Computed values

rev-vdW-DF2 predicts that an ordered monolayer of the silanetriol C10H7F17O3Si (O-H* + R-Si(OH)3 → O-Si(OH)2R* + H2O, R = 1H,1H,2H,2H-perfluorodecyl) on α-quartz SiO2(10-10) with 7.6 vicinal silanols per nm² (packing density 2.55 molecules/nm², 2 per supercell) (remark: not checked against measurements; the silanes aren't cross-linked) has a grafting energy per molecule from the vapour onto the ungrafted surface (favourable when negative) of -1.08 eV and a ΔE_rxn per unit area (vs uncoated surface + gas, negative if exothermic) of -2.8 eV/nm².

r²SCAN on r²SCAN+rVV10 geometries predicts that a Co atom (bonded to 7 C, and to W of the surface) of intact adsorbed CoCp(CO)2 on clean W(110) (adsorbed at an areal density of 0.88/nm²) (remark: at best metastable, as a reacted form is lower) has a Bader atomic charge q(Co) in the electronic ground state of 0.45 e, an atoms-in-molecules (AIM) charge on Co with the core vacancy present and its charge counted of 0.36 e and a ΔN_Bader of the adsorbate (core-hole state minus ground state, overestimates charge transfer) of 1.00.

rev-vdW-DF2 predicts that the reaction Ni(dmap)2* → Ni(CH3N(CH3)CH2C(CH3)O)(dmap)* + H* on Al/Ni-terminated NiAl(110) precovered with 1.8 CH3CH(CH2)CH3 per nm² (1.64 nm² cell, dmap: 1-dimethylamino-2-propoxide) (remark: the barrier may be far too high, as the path may not begin at the reactant's lowest pose) has a d(C–H) at the transition state for the bond being cleaved of 1.68 Å, a ν_imag of the transition state (magnitude, slab frozen) of 849 cm-1, a net Bader charge of the adsorbate at the transition state of -1.01 e and a zero-point energy contribution to the forward activation barrier of -0.19 eV.

HISS gives a Ga vacancy near the interface of SiO2 on the polar faces of GaN (0.6 Å into the GaN from interface 1, the Ga face, (0001), of GaN against SiO2, at a site bonded to 3 N + 1 O) (remark: one site in one model; a metastable level in HSE06; a nearby site is lower; a lower state of another sort isn't counted; includes a wider rearrangement of the stack; the same calculation in HSE06 missed its lab check) a thermodynamic charge-state transition energy (-1/-2) from the valence band top of GaN of 2.56 eV.

DD-PBE0 on HSE06 geometries predicts that W_i in wurtzite gallium nitride (space group P6_3mc) (charge +1, spin 1/2, about Cs symmetry, nucleus: Ga with 4 N at 1.93 to 1.96 Å, 4.01 Å from the atom with the most spin, mean of 2 alike) (remark: the isotropic part lacks core polarization) has an isotropic hyperfine parameter a(⁶⁹Ga) of -8.22 MHz and a Ga-69 dipolar hyperfine constant A_dip (A∥ = A_iso + 2A_dip) of 0.85 MHz.

LAK on r²SCAN geometries predicts that an O atom (bonded to 2 Ga and 1 Zn; 3.96 Å from the defect) at an O vacancy with one H 2.5 Å away (charge +1; as H on metal; the missing O was bonded to 3 Ga; the metals nearest to the vacant site are Ga at 1.8 Å, Ga at 2.2 Å, Ga at 2.3 Å, Zn at 2.8 Å and Ga at 3.1 Å) in a-InGaZnO (In:Ga:Zn = 1:4:1) (remark: such values missed their lab check; a learned potential made the glass) has a nuclear quadrupole coupling constant C_Q of ¹⁷O of -4.66 MHz.

HSE predicts that S on C's site next to a vacancy of C in C (space group Fd-3m) (net spin 0 μB at charge 0 and 1 μB at charge -1) (remark: such values missed their lab check) has an E_rel (q = 0, from the q = -1 geometry) of 0.21 eV, a Huang–Rhys factor on the q = 0 potential energy surface, starting from the q = -1 structure of 2.3, an effective vibrational quantum ħΩ at charge 0 along the generalized coordinate Q between charge states 0 and -1 of 91 meV, an E_rel (q = -1, from the q = 0 geometry) of 0.21 eV, a Huang–Rhys factor on the q = -1 potential energy surface, starting from the q = 0 structure of 2.3 and an effective vibrational quantum ħΩ at charge -1 along the generalized coordinate Q between charge states 0 and -1 of 91 meV.

PBE0-D3(BJ)/SMD//B3LYP-D4 with no outer waters and a literature proton hydration energy predicts that the aqueous equilibrium [Co(HSO4)(H2O)5]²⁺ ⇌ [Co(SO4)(H2O)5]⁺ + H⁺ (ligand, in any protonation state: sulfate) (remark: the same calculation in ωB97M-V/SMD missed its lab check; the method's mean absolute error on like measurements is 4.1 log units) has a negative base-10 logarithm of the acid dissociation constant at 25 °C of -9.8.

r²SCAN on HSE06 geometries gives the (C_i–Ga_Si) defect complex in 4H-silicon carbide (space group P6_3mc) (4H polytype, charge 0, spin 1/2, on the quasi-cubic site of Si, about Cs symmetry, nucleus: C with 4 Si at 1.88 to 1.91 Å, 2.72 Å from the atom with the most spin, mean of 2 alike) a N↑ − N↓ in the atom's Voronoi cell of 0.047 electrons.

r²SCAN on r²SCAN+rVV10 geometries gives a surface F atom (bonded to Hf, and to Hf of the adsorbate; 1.9 Å below the adsorbate-free surface's top heavy atom) beside intact adsorbed HfCp(NMe2)3 on F-terminated amorphous HfO2 (6.7 F nm⁻²) (adsorbed at an areal density of 0.84/nm²) (remark: one small patch, and a learned potential made the glass; the surface is metastable, as it has a lower form) a Bader atomic charge q(F) in the electronic ground state of -0.78 e and an atoms-in-molecules (AIM) charge on F with the core vacancy present and its charge counted of -0.04 e.

r²SCAN ΔSCF on r²SCAN+rVV10 geometries gives an F atom (bonded to C, and to Al of the surface) of intact adsorbed octafluorocyclobutane on clean AlN(10-10) surface (adsorbed at an areal density of 1.08/nm²) (remark: not checked against measurements) an initial-state contribution to the fluorine 1s chemical shift from fluorine bonded to carbon in C4F8 vapour of 1.48 eV.

DFT-LDA predicts that the antipolar Pbca phase of Hf0.5Zr0.5O2 with Mg substituted on 6.25% of the cation sites and 3.12% of the O sites vacant for charge compensation (on a (111) polar-phase template at -2% epitaxial strain, in its own energetically favored orientation, one Hf15Zr15Mg2O62 quasirandom configuration) (remark: not checked against measurements) has a relative energy (polar Pca2_1 film = 0) of -17.3 meV per formula unit.

HSE06 (partly with r²SCAN force constants) + T-matrix and Boltzmann transport gives interstitial Ni in zinc-blende InP (space group F-43m) (charge +1, 1 unpaired electron, no free-carrier scattering, 1e20 defects/cm³) (remark: the same calculation in r2SCAN missed its lab check on dopants that give free carriers; the defect's scattering is probably a little low; leaves out scattering by the defect's spin or reorientation; from a small supercell, whose images affect the defect strongly) a phononic thermal conductivity k_ph at 200 K of 36.9 W m⁻¹ K⁻¹, a phononic thermal conductivity k_ph at 400 K of 20.9 W m⁻¹ K⁻¹ and a phononic thermal conductivity k_ph at 600 K of 14.8 W m⁻¹ K⁻¹.

r²SCAN+rVV10 predicts that a short-circuited TiN(111)/Al0.67Sc0.33N(0001)/TiN(111) capacitor with a wurtzite film and Ti-terminated electrodes (8 cation planes thick, ordered alloy with zigzag chains of the rarer cation, rock-salt TiN strained to fit the film, single domain, with Mg in place of all the outermost cations at its top interface, polarized toward the top interface) (remark: the same calculation in HSE06 missed its lab check; the electrode is strained by up to 5.6%; an interface reacted) has a conduction-band offset from the electrode Fermi level (P away from the interface) of 0.53 eV, an electron Schottky barrier height with polarization pointing toward the interface of 1.24 eV, a hole Schottky barrier height with polarization pointing away from the interface of 2.71 eV and a hole injection barrier at the electrode to which the polarization points of 2.01 eV.

transition-state theory on r²SCAN+rVV10 predicts that one adsorbed rhodium atom at a step with a triangular microfacet (B type) on the (111) surface of gold (remark: this method missed its lab check on barriers; the adatom is metastable, as it's lower once it enters or rearranges the surface; functionals disagree on its spin) has an intralayer hop rate per path on the terrace, 25 °C of 2.3e+10 s⁻¹ and an intralayer hop rate per path on the terrace, 100 °C of 5.7e+10 s⁻¹.

r²SCAN predicts that a Zn atom (bonded to 4 O; 2.59 Å from the defect) at interstitial H (charge -1; as a hydroxyl; nearest metals Zn at 2.4 Å, Zn at 2.5 Å, Zn at 2.6 Å, Zn at 2.6 Å and Zn at 2.8 Å) in amorphous Ga-Zn oxide (Ga:Zn = 1:5) (remark: not checked against measurements; a learned potential made the glass; it may ionize in a larger cell; metals trap two of the electrons, and in HSE06 such forms are almost never as stable as charge +1; includes a lasting rearrangement of the glass; without the cell's charged background, about 0.2 eV higher per unit of positive charge; with the core hole its sign may differ) has an initial-state ΔBE(Zn 1s) vs. the Zn mean in the defect-free film of -0.20 eV and a Zn 1s BE shift (initial state only, same atom, defective minus pristine) of -0.05 eV.

optB86b-vdW on r²SCAN geometries predicts that Ir_Si in Mo3Si (trimolybdenum silicide) (space group Pm-3n) (remark: not checked against measurements) has an Ir impurity formation energy, referenced to bulk Ir and bulk Si of 1.02 eV.

DFT-LDA gives wurtzite BeO with 8.33% Zn on the cation sublattice (zero pressure, single Be44Zn4O48 SQS realization, uniform (no nucleation or domain walls) switching through the layered hexagonal structure) a half the switched polarization along c of 121.9 μC/cm2.

HSE gives Rh_i in c-silicon (charge +1, spin 1, about Td symmetry, nucleus: Si with 4 Si at 2.36 Å, 6.08 Å from the atom with the most spin, mean of 24 alike) (remark: the isotropic part lacks core polarization) a ²⁹Si HFC A_xx (principal value of smallest magnitude) of -0.08 MHz, a ²⁹Si A-tensor principal component of second-largest magnitude of -0.14 MHz and a largest-magnitude principal value of the ²⁹Si hyperfine tensor of -1.40 MHz.

r²SCAN predicts that the (Sn_Ga–Si_As) defect complex in zinc-blende gallium arsenide (in the q = 0 charge state) (remark: such values missed their lab check; one k-point can split like atoms by about 0.3 eV) has a ΔE_B(As 3d) relative to the perfect crystal (initial state, mean of 3 atoms 3.3 Å from the defect centre) of 0.21 eV, a ΔE_B(As 3d) relative to the perfect crystal (initial state, mean of 5 atoms 4.2 Å from the defect centre) of -0.04 eV and a ΔE_B(As 3d) relative to the perfect crystal (initial state, mean of 3 atoms 5.0 Å from the defect centre) of -0.09 eV.

optB88-vdW on rev-vdW-DF2 geometries predicts that an ordered monolayer of the thiol C12H23F3S (R-SH → RS* + ½ H2, R = 12,12,12-trifluorododecyl) on bare Ni(111) (3.21 molecules per nm², 1 per cell) (remark: not checked against measurements) has a grafting energy per molecule from the vapour onto the ungrafted surface (favourable when negative) of -3.05 eV.

transition-state theory on r²SCAN+rVV10 with RPBE's prefactor gives the isolated Al adatom on Co(0001) at an A step (square microfacet) (remark: this method missed its lab check on barriers) a Γ_edge per path for hops along the step foot at 25 °C of 7.1e+08 s⁻¹, a Γ_edge per path for hops along the step foot at 100 °C of 4.1e+09 s⁻¹, a Γ_edge per path for hops along the step foot at 250 °C of 3.1e+10 s⁻¹ and a Γ_edge per path for hops along the step foot at 400 °C of 9.3e+10 s⁻¹.

r²SCAN on r²SCAN+rVV10 geometries gives a free-standing Hf0.5Zr0.5O2 slab (parent phase: monoclinic P21/c, orientation: (111), cation layers: 6) (Hf and Zr in alternate planes, bare, doped with 1 Si for Hf per 49 Å² cell, dopants in the second cation layer) (remark: the same calculation in r2SCAN+rVV10 missed its lab check) an E_seg (vs. middle of the slab, negative = favorable) of -0.546 eV per Si.

RPBE-D3(0) on r²SCAN+rVV10 geometries predicts that one NO molecule on isolated monolayer h-BN perforated by a ten-atom, two-ring pore with 8 edge atoms each passivated by one H (faces of the relaxed defect differ, and one is labelled the upper face) (remark: r2SCAN+rVV10 missed its lab check on the few such cases measured; partly strain, at r2SCAN+rVV10's lattice constant; only a gas that has settled in a well meets a barrier) has a permeation transition-state energy relative to the gas phase of -0.077 eV.